According to PBEsol, tungsten at the titanium position in Ti₂MnCo [No. 225] (1 in 16) has a substitution energy E_sub of 1.00 eV. According to r2SCAN, aluminum at the indium position in InAu₂Bi [No. 187] (1 in 8) (remark: doubtful) has a substitution energy E_sub of 0.26 eV.